With PBEsol, we obtain for polar orthorhombic (Pca2_1) ZrO2, Y on 3.12% of cation sites, Sc on 3.12% of cation sites, compensating O vacancies on 1.56% of O sites (zero external stress, one Zr30YScO63 SQS supercell, one domain, index 1 for the long axis and 3 for the polar axis, pointing along P relative to fluorite) (remark: not checked against measurements) a piezoelectric stress constant e33 of -1.37 C/m², a piezoelectric stress constant e31 of -1.26 C/m², a piezoelectric stress constant e32 of -1.56 C/m², a piezoelectric stress constant e15 of -0.20 C/m² and a piezoelectric stress constant e24 of 0.77 C/m².
With r2SCAN, we obtain for polar o-HfO2 with 3.12% of the cations replaced by Sr and 1.56% of the O sites left vacant as compensation (single-domain (001) epitaxial film at +2% in-plane biaxial strain, single Hf31SrO63 SQS, 1 ∥ long axis, 3 ∥ polarization defined relative to the fluorite phase) (remark: not checked against measurements) a piezoelectric stress constant e33 of -2.19 C/m², a piezoelectric stress constant e31 of -3.77 C/m², a piezoelectric stress constant e32 of -2.19 C/m², a piezoelectric stress constant e15 of -0.75 C/m² and a piezoelectric stress constant e24 of 0.27 C/m².
With LDA, we obtain for wurtzite AlN with Zn on 8.33% of the cation sites and Ti on 8.33% of the cation sites ((0001) film at -1% biaxial strain, one quasi-random Al40Zn4Ti4N48 cell, single domain) (remark: not checked against measurements) a piezoelectric stress constant e33 of 1.67 C/m², a piezoelectric stress constant e31 of -0.72 C/m², a piezoelectric stress constant e15 of -0.37 C/m² and an e31,f of -1.32 C/m².
With PBEsol, we obtain for wurtzite Al0.75Sc0.25N carrying Zn on the cation sublattice at 2.08% site occupancy and O on the anion sublattice at 2.08% site occupancy (zero stress, single Al35Sc12ZnN47O SQS, monodomain state) (remark: not checked against measurements) a piezoelectric stress constant e33 of 2.34 C/m², a piezoelectric stress constant e31 of -0.74 C/m², a piezoelectric stress constant e15 of -0.30 C/m² and an e31,f of -2.07 C/m².
With r²SCAN+rVV10, we obtain for ZrO2 in the polar orthorhombic Pca2_1 structure doped with Sn at 3.12% of cation sites and containing uncompensated O vacancies at 3.12% of O sites (zero external stress, one Zr31SnO62 SQS supercell, one domain, index 1 for the long axis and 3 for the polar axis, pointing along P relative to fluorite) (remark: not checked against measurements) a piezoelectric stress constant e33 of -1.88 C/m², a piezoelectric stress constant e31 of -1.89 C/m², a piezoelectric stress constant e32 of -2.25 C/m², a piezoelectric stress constant e15 of -0.36 C/m² and a piezoelectric stress constant e24 of 0.72 C/m².
Calculations on magnesium- and tantalum-codoped wurtzite AlN, with 25% and 12.5% of cation sites occupied, respectively (zero stress, single Al30Mg12Ta6N48 SQS, monodomain state) with PBEsol (remark: not checked against measurements) yield a piezoelectric stress constant e33 of 2.15 C/m², a piezoelectric stress constant e31 of -0.59 C/m², a piezoelectric stress constant e15 of -0.29 C/m² and an e31,f of -1.72 C/m².
With LDA, we obtain for wurtzite Al0.75Sc0.25N alloyed with Ga at 8.33% of the cation sites ((0001)-oriented film at 0% biaxial strain, single Al32Sc12Ga4N48 special quasirandom structure, monodomain) (remark: not checked against measurements) a piezoelectric stress constant e33 of 2.34 C/m², a piezoelectric stress constant e31 of -0.75 C/m², a piezoelectric stress constant e15 of -0.30 C/m² and an e31,f of -2.07 C/m².
With r²SCAN+rVV10, we obtain for polar o-Hf0.5Zr0.5O2 with 12.5% of the cations replaced by La and 3.12% of the O sites left vacant as compensation (single-domain (001) epitaxial film at 0% in-plane biaxial strain, single Hf14Zr14La4O62 SQS, 1 ∥ long axis, 3 ∥ polarization defined relative to the fluorite phase) (remark: not checked against measurements) a piezoelectric stress constant e33 of -0.55 C/m², a piezoelectric stress constant e31 of -0.76 C/m², a piezoelectric stress constant e32 of -1.55 C/m², a piezoelectric stress constant e15 of 0.05 C/m² and a piezoelectric stress constant e24 of 0.56 C/m².